Simulation summary

When MoSbO₅ (#14) is calculated with r2SCAN+U shifted to the HSE06 gap, the calculated absorption onset relative to the band gap is 0.10 eV, the E_onset (direct absorption, α = 10/μm) is 3.84 eV, the α_dir(589 nm) is 0.00 per μm and the photovoltaic efficiency limit of a 0.5 μm film from direct optical transitions is 12.7 %.
When HgIn2Te2Se2 (P1) is calculated with r2SCAN+rVV10 shifted to the HSE06 gap, the calculated absorption onset relative to the band gap is 0.11 eV, the E_onset (direct absorption, α = 10/μm) is 2.32 eV, the α_dir(589 nm) is 6.1 per μm and the photovoltaic efficiency limit of a 0.5 μm film from direct optical transitions is 29.8 %.
We ran r2SCAN shifted to the HSE06 gap on MgB₄ (#62) and found that its calculated absorption onset relative to the band gap is 0.44 eV, its E_onset (direct absorption, α = 10/μm) is 2.32 eV, its α_dir(589 nm) is 8.3 per μm and its photovoltaic efficiency limit of a 0.5 μm film from direct optical transitions is 15.1 %.
When C₃₀H₃₈O₆ (#2) is calculated with r2SCAN+rVV10 shifted to the HSE06 gap, the calculated absorption onset relative to the band gap is 0.18 eV, the E_onset (direct absorption, α = 10/μm) is 2.83 eV, the α_dir(589 nm) is 0.00 per μm and the photovoltaic efficiency limit of a 0.5 μm film from direct optical transitions is 6.2 %.
When VOF₂ (#1) is calculated with r2SCAN+U shifted to the HSE06 gap, the calculated absorption onset relative to the band gap is 0.03 eV, the E_onset (direct absorption, α = 10/μm) is 2.87 eV, the α_dir(589 nm) is 0.00 per μm and the photovoltaic efficiency limit of a 0.5 μm film from direct optical transitions is 7.8 %.
We ran r2SCAN+rVV10 shifted to the HSE06 gap on C₃₄H₂₆ (#2) and found that its calculated absorption onset relative to the band gap is 0.16 eV, its E_onset (direct absorption, α = 10/μm) is 2.60 eV, its α_dir(589 nm) is 0.00 per μm and its photovoltaic efficiency limit of a 0.5 μm film from direct optical transitions is 9.2 %.
When C4HClN2S2 (P21/c) is calculated with r2SCAN+rVV10 shifted to the HSE06 gap, the calculated absorption onset relative to the band gap is 0.01 eV, the E_onset (direct absorption, α = 10/μm) is 2.44 eV, the α_dir(589 nm) is 0.00 per μm and the photovoltaic efficiency limit of a 0.5 μm film from direct optical transitions is 15.4 %.
We ran r2SCAN shifted to the HSE06 gap on Tl₂CuMnS₄ (#70) and found that its calculated absorption onset relative to the band gap is 0.16 eV, its E_onset (direct absorption, α = 10/μm) is 1.44 eV, its α_dir(589 nm) is 18 per μm and its photovoltaic efficiency limit of a 0.5 μm film from direct optical transitions is 25.7 %.
When Ag4ScF7 (C2/m) is calculated with r2SCAN shifted to the HSE06 gap, the calculated absorption onset relative to the band gap is 0.48 eV, the E_onset (direct absorption, α = 10/μm) is 5.15 eV, the α_dir(589 nm) is 0.00 per μm and the photovoltaic efficiency limit of a 0.5 μm film from direct optical transitions is 3.7 %.
When NaTlIn₂Cl₄ (#10) is calculated with r2SCAN+rVV10 shifted to the HSE06 gap, the calculated absorption onset relative to the band gap is 0.23 eV, the E_onset (direct absorption, α = 10/μm) is 3.30 eV, the α_dir(589 nm) is 0.67 per μm and the photovoltaic efficiency limit of a 0.5 μm film from direct optical transitions is 18.1 %.
We ran r2SCAN+U+rVV10 shifted to the HSE06 gap on TlMnCrI₆ (#149) and found that its calculated absorption onset relative to the band gap is 0.27 eV, its E_onset (direct absorption, α = 10/μm) is 1.94 eV, its α_dir(589 nm) is 5.4 per μm and its photovoltaic efficiency limit of a 0.5 μm film from direct optical transitions is 24.9 %.
When ordered CaAs₀.₅P₀.₅ (#187) is calculated with r2SCAN+rVV10 shifted to the HSE06 gap, the calculated absorption onset relative to the band gap is 1.59 eV, the E_onset (direct absorption, α = 10/μm) is 2.44 eV, the α_dir(589 nm) is 0.73 per μm and the photovoltaic efficiency limit of a 0.5 μm film from direct optical transitions is 4.0 %.
When rhombohedral C60 polymer (C) (R-3m) is calculated with r2SCAN+rVV10 shifted to the HSE06 gap, the calculated absorption onset relative to the band gap is 0.27 eV, the E_onset (direct absorption, α = 10/μm) is 1.72 eV, the α_dir(589 nm) is 5.1 per μm and the photovoltaic efficiency limit of a 0.5 μm film from direct optical transitions is 23.9 %.
We ran r2SCAN shifted to the HSE06 gap + SOC on Ca₂PoF₂ (#139) and found that its calculated absorption onset relative to the band gap is 0.53 eV, its E_onset (direct absorption, α = 10/μm) is 3.06 eV, its α_dir(589 nm) is 0.00 per μm and its photovoltaic efficiency limit of a 0.5 μm film from direct optical transitions is 13.3 %.
We ran r2SCAN shifted to the HSE06 gap on PtAgTlH₆ (#149) and found that its calculated absorption onset relative to the band gap is 1.59 eV, its E_onset (direct absorption, α = 10/μm) is 3.35 eV, its α_dir(589 nm) is 0.00 per μm and its photovoltaic efficiency limit of a 0.5 μm film from direct optical transitions is 1.4 %.
When CeCrTiO₆ (#102) is calculated with r2SCAN+U shifted to the HSE06 gap, the calculated absorption onset relative to the band gap is 0.10 eV, the E_onset (direct absorption, α = 10/μm) is 1.96 eV, the α_dir(589 nm) is 18 per μm and the photovoltaic efficiency limit of a 0.5 μm film from direct optical transitions is 25.8 %.
We ran r2SCAN+rVV10 shifted to the HSE06 gap on PbBi2Se4 (R-3m) and found that its calculated absorption onset relative to the band gap is 0.55 eV, its E_onset (direct absorption, α = 10/μm) is 1.80 eV, its α_dir(589 nm) is 18 per μm and its photovoltaic efficiency limit of a 0.5 μm film from direct optical transitions is 20.3 %.
We ran r2SCAN+rVV10 shifted to the HSE06 gap on In₂GaAlSe₆ (#15) and found that its calculated absorption onset relative to the band gap is 0.53 eV, its E_onset (direct absorption, α = 10/μm) is 2.77 eV, its α_dir(589 nm) is 3.6 per μm and its photovoltaic efficiency limit of a 0.5 μm film from direct optical transitions is 18.3 %.
We ran r2SCAN+rVV10 shifted to the HSE06 gap on Ac2SnI2 (R-3m) and found that its calculated absorption onset relative to the band gap is 0.13 eV, its E_onset (direct absorption, α = 10/μm) is 0.87 eV, its α_dir(589 nm) is 23 per μm and its photovoltaic efficiency limit of a 0.5 μm film from direct optical transitions is 20.9 %.
We ran r2SCAN shifted to the HSE06 gap on RbRh₃S₅ (#12) and found that its calculated absorption onset relative to the band gap is 0.41 eV, its E_onset (direct absorption, α = 10/μm) is 1.78 eV, its α_dir(589 nm) is 28 per μm and its photovoltaic efficiency limit of a 0.5 μm film from direct optical transitions is 21.0 %.
We ran r2SCAN+rVV10 shifted to the HSE06 gap on Na₂CaNpBr₈ (#10) and found that its calculated absorption onset relative to the band gap is 0.03 eV, its E_onset (direct absorption, α = 10/μm) is 5.07 eV, its α_dir(589 nm) is 0.00 per μm and its photovoltaic efficiency limit of a 0.5 μm film from direct optical transitions is 13.1 %.
We ran r2SCAN+rVV10 shifted to the HSE06 gap on Ca₂AuP (#166) and found that its calculated absorption onset relative to the band gap is 0.47 eV, its E_onset (direct absorption, α = 10/μm) is 1.79 eV, its α_dir(589 nm) is 18 per μm and its photovoltaic efficiency limit of a 0.5 μm film from direct optical transitions is 11.2 %.
When Cs₃Tm₁₁Te₁₈ (#12) is calculated with r2SCAN+rVV10 shifted to the HSE06 gap (remark: 4f levels left out), the calculated absorption onset relative to the band gap is 0.57 eV, the E_onset (direct absorption, α = 10/μm) is 2.61 eV, the α_dir(589 nm) is 1.1 per μm and the photovoltaic efficiency limit of a 0.5 μm film from direct optical transitions is 17.5 %.
We ran r2SCAN+U shifted to the HSE06 gap on CoRuF₆ (#1) and found that its calculated absorption onset relative to the band gap is 0.05 eV, its E_onset (direct absorption, α = 10/μm) is 3.58 eV, its α_dir(589 nm) is 0.00 per μm and its photovoltaic efficiency limit of a 0.5 μm film from direct optical transitions is 4.6 %.
We ran r2SCAN+rVV10 shifted to the HSE06 gap on K2Ag2TiTe4 (C222) and found that its calculated absorption onset relative to the band gap is 0.48 eV, its E_onset (direct absorption, α = 10/μm) is 2.30 eV, its α_dir(589 nm) is 2.7 per μm and its photovoltaic efficiency limit of a 0.5 μm film from direct optical transitions is 19.5 %.
When Y₂MgCrO₆ (#2) is calculated with r2SCAN+U shifted to the HSE06 gap, the calculated absorption onset relative to the band gap is 0.07 eV, the E_onset (direct absorption, α = 10/μm) is 3.53 eV, the α_dir(589 nm) is 0.00 per μm and the photovoltaic efficiency limit of a 0.5 μm film from direct optical transitions is 8.5 %.
When ordered InI₀.₂₅Br₀.₇₅ (#65) is calculated with r2SCAN+rVV10 shifted to the HSE06 gap, the calculated absorption onset relative to the band gap is 0.20 eV, the E_onset (direct absorption, α = 10/μm) is 2.62 eV, the α_dir(589 nm) is 4.9 per μm and the photovoltaic efficiency limit of a 0.5 μm film from direct optical transitions is 26.9 %.
We ran r2SCAN shifted to the HSE06 gap on K₃NaZn₂Ge₂ (#6) and found that its calculated absorption onset relative to the band gap is 0.44 eV, its E_onset (direct absorption, α = 10/μm) is 1.91 eV, its α_dir(589 nm) is 29 per μm and its photovoltaic efficiency limit of a 0.5 μm film from direct optical transitions is 12.9 %.
We ran r2SCAN+U shifted to the HSE06 gap on Sr₂NiPoO₆ (#12) and found that its calculated absorption onset relative to the band gap is 0.82 eV, its E_onset (direct absorption, α = 10/μm) is 2.63 eV, its α_dir(589 nm) is 0.82 per μm and its photovoltaic efficiency limit of a 0.5 μm film from direct optical transitions is 15.2 %.
When LiSrN (#131) is calculated with r2SCAN shifted to the HSE06 gap, the calculated absorption onset relative to the band gap is 0.87 eV, the E_onset (direct absorption, α = 10/μm) is 2.67 eV, the α_dir(589 nm) is 2.3 per μm and the photovoltaic efficiency limit of a 0.5 μm film from direct optical transitions is 11.5 %.
When Ga2Te3 (C2/m) is calculated with r2SCAN+rVV10 shifted to the HSE06 gap, the calculated absorption onset relative to the band gap is 0.20 eV, the E_onset (direct absorption, α = 10/μm) is 1.80 eV, the α_dir(589 nm) is 17 per μm and the photovoltaic efficiency limit of a 0.5 μm film from direct optical transitions is 18.2 %.
We ran r2SCAN+rVV10 shifted to the HSE06 gap on Tl₃SeI (#194) and found that its calculated absorption onset relative to the band gap is 0.03 eV, its E_onset (direct absorption, α = 10/μm) is 2.33 eV, its α_dir(589 nm) is 4.9 per μm and its photovoltaic efficiency limit of a 0.5 μm film from direct optical transitions is 30.0 %.